When calcium magnesium tin oxide (CaMgSnO4) [Imma, No. 74] is calculated with r2SCAN, the 11 component of the elastic stiffness tensor in Voigt notation is 185 GPa, the 12 component of the elastic stiffness tensor in Voigt notation is 69.3 GPa, the 13 component of the elastic stiffness tensor in Voigt notation is 117 GPa, the 22 component of the elastic stiffness tensor in Voigt notation is 241 GPa, the 23 component of the elastic stiffness tensor in Voigt notation is 113 GPa and the 33 component of the elastic stiffness tensor in Voigt notation is 151 GPa.